Simulation summary

1. reaction 2 Ru(chd)(CO)3(g) + 3/2 Si2H6(g) → Ru2Si3(s) + 2 C6H6(g) + 6 CO(g) + 13/2 H2(g), chd: 1,3-cyclohexadiene: r2SCAN+rVV10//rev-vdW-DF2 (remark: this method missed its lab check, putting depositions too far uphill) ΔE_elec of reaction 1.92 eV, Gibbs free energy change at 200 °C for gaseous reactants and products each at 1 bar -5.63 eV, Gibbs free energy change at 300 °C for gaseous reactants and products each at 1 bar -7.00 eV, Gibbs free energy change at 400 °C for gaseous reactants and products each at 1 bar -8.37 eV
2. reaction Rh(cod)Cp(g) + 69/4 O2(g) → Rh(s) + 13 CO2(g) + 17/2 H2O(g), cod: 1,5-cyclooctadiene: optB88-vdW//rev-vdW-DF2 (remark: this method missed its lab check, putting depositions too far uphill) ΔE_elec of reaction -71.87 eV, Gibbs free energy change at 200 °C for gaseous reactants and products each at 1 bar -73.55 eV, Gibbs free energy change at 300 °C for gaseous reactants and products each at 1 bar -73.99 eV, Gibbs free energy change at 400 °C for gaseous reactants and products each at 1 bar -74.43 eV
3. reaction RuCl2(CO)3(g) + CH3OH(g) → Ru(s) + HCHO(g) + 3 CO(g) + 2 HCl(g): RPBE//rev-vdW-DF2 (remark: this method missed its lab check, putting depositions too far uphill) ΔE_elec of reaction 3.14 eV, Gibbs free energy change at 200 °C for gaseous reactants and products each at 1 bar 0.12 eV, Gibbs free energy change at 300 °C for gaseous reactants and products each at 1 bar -0.41 eV, Gibbs free energy change at 400 °C for gaseous reactants and products each at 1 bar -0.95 eV
4. MoOCl3(g) + 3/2 H2(g) → Mo(s) + 1/2 O2(g) + 3 HCl(g): optB88-vdW//rev-vdW-DF2 (remark: this method missed its lab check, putting depositions too far uphill) ΔE_elec of reaction 3.14 eV, Gibbs free energy change at 200 °C for gaseous reactants and products each at 1 bar 2.63 eV, Gibbs free energy change at 300 °C for gaseous reactants and products each at 1 bar 2.53 eV, Gibbs free energy change at 400 °C for gaseous reactants and products each at 1 bar 2.42 eV